{"formula": "ordered In0.25Al0.375Ga0.375As", "sg": "C2", "xc": "SCAN", "remark": "doubtful: it includes the strain energy of another functional's geometry", "energy of mixing from InGa3As4 and InAl3As4 in the Amm2 structure [meV/atom]": 2.508}